With r2SCAN+rVV10, we obtain for WOCl2 in C2/m (at 3 GPa) a longest distance from W to its first shell of neighbours of 1.889 Å and a change in volume of -6.743 %.

Calculations on Sc$_{4}$As$_{3}$N in Pm$\bar{3}$m with PET-OMat-S (machine-learned potential) yield a shear modulus (Hill average) of 59.26 GPa, a Young's modulus (Hill average) of 145.7 GPa, an elastic constant C11 of 206.1 GPa, an elastic constant C12 of 31.40 GPa, an elastic constant C44 of 45.51 GPa and a Poisson's ratio (Hill average) of 0.229.

With HISS+SOC, we obtain for metallic silver in R$\bar{3}$m a density of states within about 0.2 eV of the Fermi level of 0.232 states/eV per atom and a mean Fermi velocity of 16.06 10⁵ m/s.

Calculations on 1T-palladium diselenide in P$\bar{3}$m1 with rVV10 yield a density of states within about 0.2 eV of the Fermi level of 0.435 states/eV per atom and a mean Fermi velocity of 5.207 10⁵ m/s.

Calculations on La$_{2}$Ir$_{3}$PdSi$_{4}$ in P$\bar{4}$m2 with GGA-PBEsol yield a formation energy of -1.02 eV/atom.

Calculations on MgPtGa in I4mm with GGA-PBEsol yield a density of 10.24 g/cm³, a mean distance to the nearest neighbour of 2.687 Å, a lattice constant a of 3.314 Å, a lattice constant c of 8.541 Å and a mean distance from the Pt site to its 14 nearest neighbours of 2.912 Å.

With GGA-PBEsol, we obtain for YHf$_{3}$N$_{4}$ in P6$_{3}$/mmc a bulk modulus of 247 GPa.

With r²SCAN, we obtain for Mg$_{2}$CoO$_{3}$ in Immm (remark: not the ground state; doubtful: a reported test of magnetic order or of stability may not show what is said of it) a computed band gap of 1.14 eV.

Calculations on TiCuAgF$_{8}$ in P3m1 (at 16 GPa) with PBEsol+DMFT yield a largest lasting moment of a d shell in the paramagnet of 0.976 μB, a largest instantaneous moment of a d shell of 0.992 μB and a mass enhancement of the quasiparticles of 1.000.

Calculations on Zr$_{3}$O$_{5}$ in C2/c with WC (remark: doubtful: it includes the strain energy of another functional's geometry) yield a formation energy of -3.21 eV/atom.

With PET-MAD-S 1.6 (machine-learned potential), we obtain for Rb$_{3}$VCO$_{8}$ in Cm a lowest optical phonon at the zone centre (negative if imaginary) of 57.55 cm⁻¹.

With GGA-PBEsol, we obtain for copper germanium selenide in Cc (+0.5% uniaxial strain along [100]) a longest distance from Se to its first shell of neighbours of 2.506 Å and a mean transverse strain of -0.151 %.

With HSE, we obtain for sodium cyanide in Cc (at 0.5 GPa) a computed band gap of 6.64 eV.

With GGA-PBEsol, we obtain for Rb$_{3}$Nb$_{2}$S$_{11}$ in C2/c a shear modulus (Hill average) of 6.44 GPa, a Young's modulus (Hill average) of 16.35 GPa, a Poisson's ratio (Hill average) of 0.271, a longitudinal speed of sound in a polycrystal of 2.606 km/s and a transverse speed of sound in a polycrystal of 1.461 km/s.

With PET-OMat-S (machine-learned potential), we obtain for Hf3Au5 in P4/mmm a formation energy of -0.55 eV/atom.

With optPBE-vdW, we obtain for NaScAg$_{2}$Cl$_{6}$ in R3 (remark: doubtful) a lowest optical phonon at the zone centre (negative if imaginary) of 16.08 cm⁻¹.